a-InGaZnO (In:Ga:Zn = 1:3:6), O atom (bonded to 1 Ga and 3 Zn; 2.86 Å from the defect) at an O vacancy holding one H (charge -1; as H on metal; the missing O was bonded to 4 Zn; nearest metals Zn at 1.6 Å, Zn at 1.8 Å, Zn at 1.8 Å, Zn at 2.3 Å and Zn at 3.1 Å) | HSE06 on r2SCAN geometries (remark: such values missed their lab check; a learned potential made the glass; metals trap two of the electrons, and in HSE06 such forms are almost never as stable as charge +1) | C_Q(¹⁷O) 2.67 MHz
N on O's site near the interface of SiO2 on Si(001), 0.3 Å into the Si from interface 2, at a site bonded to 2 Si, Fermi level at the VBM of Si, against N2 molecules and O2 molecules | r2SCAN (remark: one site in one model; not checked against measurements) | formation energy (q = 0) 4.03 eV | formation energy (q = -1) 4.24 eV
a-InGaZnO (In:Ga:Zn = 4:1:1), H atom (of a hydroxyl; nearest O at 0.965 and 2.40 Å; its O has In at 2.28 Å (which has 6 O), In at 2.41 Å (6 O), In at 2.48 Å (6 O)) at interstitial H (charge +1; as a hydroxyl; nearest metals In at 2.7 Å, Zn at 2.7 Å, Zn at 2.8 Å, In at 2.8 Å and In at 2.9 Å) | HSE06 on r2SCAN geometries (remark: such values missed their lab check, which had only other elements; a learned potential made the glass) | C_Q(²H) 0.311 MHz | EFG tensor asymmetry 0.04
wurtzite aluminum nitride, Co(Al), charge +1, spin 5/2, about C3v symmetry, nucleus: Al with 4 N at 1.88 to 1.92 Å, 3.1 Å from the atom with the most spin, mean of 3 alike | PBEsol on HSE06 geometries | quadrupole coupling constant C_Q(²⁷Al) 4.09 MHz | ∫(ρ↑ − ρ↓) dV over the atom's Voronoi cell 0.016 electrons
am-InGaZnO4, nearest metal to an H on metal at an O vacancy holding one H (charge -1; with two electrons trapped on metals) | r2SCAN ΔSCF (remark: not checked against measurements; a learned potential made the glass; some sites may ionize in a larger cell; some sites include a lasting rearrangement of the glass; most sites are probably less stable than at charge +1) | 1σ spread of the Zn 2p core-level binding-energy shift over 24 sites where that atom is Zn 0.24 eV
bare Mo(110), N atom (bonded to 2 C and Mo, and to Mo of the surface; one of 2 alike) of intact adsorbed Mo(NtBu)2(NMe2)2, coverage 0.65 per nm² | r2SCAN+rVV10 (remark: at best metastable, as a reacted form is lower) | shortest N-C bond distance 1.45 angstrom | length of the longest nitrogen–carbon bond 1.46 angstrom | nitrogen–molybdenum bond length 2.19 angstrom | interatomic distance of the N-Mo bond (adsorbate to substrate) 2.20 angstrom | vertical distance above the highest heavy atom of the adsorbate-free surface 2.2 angstrom
Ru substituting for Si at the coincidence interface of C54 TiSi2(001) with bcc Ta(110), one solute atom per 1.18 nm², matched at 6:15 surface cells, rotated by 10.7°, Ta strained by 1.6% and 0.2%, with a the shortest axis and c the longest | r2SCAN (remark: not checked against measurements; an idealized interface, with no sites tried inside the Ta) | segregation energy at the most stable site, relative to a substitutional site in bulk TiSi2 (negative = favorable segregation) -2.43 eV
a Ge vacancy near the interface of Al2O3 on Ge(001), 4.7 Å into the Ge from interface 1, the upper (001) face of Ge against Al2O3, at a site bonded to 4 Ge | HISS (remark: one site in one model; not converged with the cell's size; the same calculation in HSE06 missed its lab check) | effective correlation energy U (negative for negative-U behavior), charge state 0 0.32 eV | effective correlation energy U (negative for negative-U behavior), charge state -1 -0.21 eV | effective correlation energy U (negative for negative-U behavior), charge state -2 0.69 eV
bare Cu(100) surface, ordered monolayer of the alcohol C4H10O (R-OH → RO* + ½ H2, R = butyl), 3.94 molecules per nm², 1 per cell | optB88-vdW on rev-vdW-DF2 geometries (remark: this kind of calculation missed its lab check; such changes were mostly too negative; noisy by about 0.05 eV) | work function change upon coating -1.34 eV
wurtzite gallium nitride in P63mc, (Sc(Ga)–B(Ga)) defect complex, charge 0, Cs symmetry, local vibrational mode: the 4th highest of 6, in a phonon gap | r2SCAN (remark: its lab check passed, but had no case like this) | harmonic vibrational wavenumber 453 cm-1 | harmonic vibrational frequency with the defect's ¹¹B replaced by ¹⁰B 457 cm-1
reaction HCOOH* → COOH* + H* on Ru(0001) precovered with 1.3 DMBD per nm², 1.59 nm² cell, dmbd: 2,3-dimethylbutadiene | harmonic transition-state theory on RPBE//rev-vdW-DF2 (remark: any barrier to entering the layer is left out) | log10 of the reactive sticking probability at 300 °C, assuming no blocking by the layer -7.9
N2H4 adsorbate on Rh(211) precovered with ethylcyclopentadienyl at an areal density of 1.7 nm⁻², 1.78 nm² cell | r2SCAN+rVV10//rev-vdW-DF2 (remark: the same calculation in rev-vdW-DF2 missed its lab check on clean surfaces; the slab's lower magnetic state isn't used) | adsorption energy, with more negative values meaning stronger binding -1.63 eV
Si vacancy with added 3 H near the interface of Si2N2O on Si(001), 3.5 Å into the Si from interface 1 | HISS (remark: one site in one model; one charge is only metastable; an unsure charge correction; the same calculation in HSE06 missed its lab check) | +3/+2 CTL with respect to the VBM of Si -0.15 eV
amorphous Ga-Zn oxide (Ga:Zn = 1:5), O atom (bonded to 3 Zn; to 4 Zn without the defect; 3.64 Å from the defect) at interstitial H (charge -1; as a hydroxyl; nearest metals Zn at 2.5 Å, Zn at 2.5 Å, Zn at 2.6 Å, Zn at 2.6 Å and Zn at 2.9 Å) | r2SCAN (remark: such values missed their lab check; a learned potential made the glass; it may ionize in a larger cell; metals trap two of the electrons, and in HSE06 such forms are almost never as stable as charge +1; includes a lasting rearrangement of the glass) | C_Q(¹⁷O) 3.20 MHz | EFG tensor asymmetry 0.40
fluorinated (-111) surface of monoclinic HfO2 with 18.3 fluorine atoms per square nanometer, one impact of a neutral 50 eV Ne atom, incident along the normal, on a line that passes 1.14 Å from F 1.0 Å above the top and 1.30 Å from Hf 0.5 Å below the top, slab at 0 K, at the moment of the greatest force on the projectile | RPBE on r2SCAN geometries (remark: not checked against measurements; one trajectory, not a mean) | potential energy relative to the slab at rest and the projectile at infinity 23.71 eV
an O vacancy near the interface of SiO2 on the polar faces of 4H-SiC (model 3), 0.8 Å into the amorphous SiO2 from interface 1, the Si face, (0001), of 4H-SiC against SiO2, at a site bonded to 2 Si | HSE06 (remark: one site in one model) | total spin magnetization in charge state +1 1 Bohr magnetons | closest Si–Si distance across the vacancy at charge +1 3.20 angstrom | largest Hirshfeld-projected spin on any one atom, an Si atom, charge state +1 0.64 Bohr magnetons